First-principles data

[r2SCAN+rVV10] MgGeP2(001) [I-42d] grown on CaTe(100) [Fm-3m]: work of separation (WoS) = 0.518 J m-2, smallest cross-interface atomic separation = 2.54 Å, dipole-induced potential shift at the interface = 1.16 eV
[r2SCAN+rVV10] MnTe(0001) [P63/mmc] grown on Al2O3(0001) [R-3c]: work of separation (WoS) = 0.326 J m-2, smallest cross-interface atomic separation = 2.94 Å, dipole-induced potential shift at the interface = -1.21 eV
[r2SCAN+rVV10] HfSiS(001) [P4/nmm] grown on HfO2(110) [Fm-3m], fit 2 (remark: this method failed a lab check: work of separation): work of separation (WoS) = 0.483 J m-2
[r2SCAN+rVV10] CuAu(101) deposited on SnO2(101) (remark: this method failed a lab check: a work of adhesion's change between two substrates): interfacial cleavage energy = 1.38 J m-2, min(W_sep, 2γ_metal) = 1.38 J m-2, Young–Dupré contact angle = 91.0 degrees
[r2SCAN+rVV10] Hf3Ge2(110) [P4/mbm] grown on Pd3Sn(111) [Pm-3m]: work of separation (WoS) = 3.48 J m-2, smallest cross-interface atomic separation = 2.37 Å, work function of the film minus that of the substrate = -0.275 eV
[r2SCAN+rVV10] FeNi3(100) [Pm-3m] grown on YB4(001) [P4/mbm]: work of separation (WoS) = 4.57 J m-2, smallest cross-interface atomic separation = 1.96 Å, work function of the film minus that of the substrate = 0.0803 eV
[r2SCAN+rVV10] BaSe(100) [Fm-3m] grown on WSe2(0001) [P63/mmc]: work of separation (WoS) = 0.344 J m-2, smallest cross-interface atomic separation = 3.50 Å, dipole-induced potential shift at the interface = -0.287 eV
[r2SCAN+rVV10] Ca(100) [Fm-3m] grown on TiN(100) [Fm-3m], fit 2: work of separation (WoS) = 1.08 J m-2, smallest cross-interface atomic separation = 2.47 Å, work function of the film minus that of the substrate = 0.00133 eV
[r2SCAN+rVV10] TmN(100) [Fm-3m] grown on SrTiO3(100) [Pm-3m]: work of separation (WoS) = 1.60 J m-2, smallest cross-interface atomic separation = 2.07 Å, dipole-induced potential shift at the interface = -1.27 eV
[r2SCAN+rVV10] PtSi(101) [Pnma] grown on HfSiO4(101) [I41/amd] (remark: this method failed a lab check: work of separation): work of separation (WoS) = 1.18 J m-2
[r2SCAN+rVV10] CsBr(110) [Pm-3m] grown on SrMnO3(110) [Pm-3m]: work of separation (WoS) = 0.138 J m-2, smallest cross-interface atomic separation = 2.91 Å, dipole-induced potential shift at the interface = -1.41 eV
[r2SCAN+rVV10] P6/mmm MgB2(10-11) on Fm-3m Cu(110), fit 2: work of separation (WoS) = 2.57 J m-2, smallest cross-interface atomic separation = 1.96 Å, work function of the film minus that of the substrate = -0.939 eV
[r2SCAN+rVV10] Co2Al9(011) [P21/c] grown on Au(110) [Fm-3m], fit 4: work of separation (WoS) = 3.10 J m-2, smallest cross-interface atomic separation = 2.42 Å, work function of the film minus that of the substrate = -0.905 eV
[r2SCAN+rVV10] RbNdS2(0001) [R-3m] grown on Al2O3(0001) [R-3c]: work of separation (WoS) = 0.483 J m-2, smallest cross-interface atomic separation = 2.48 Å, dipole-induced potential shift at the interface = -2.66 eV
[r2SCAN+rVV10] YNbO4(010) [C2/c] grown on Si(110) [Fd-3m], fit 2: work of separation (WoS) = 1.13 J m-2, smallest cross-interface atomic separation = 1.72 Å, dipole-induced potential shift at the interface = -1.18 eV
[r2SCAN+rVV10] Pm-3m ScAl3(100) on Cmcm AgCuS(010) (remark: this method failed a lab check: work of separation): work of separation (WoS) = 1.83 J m-2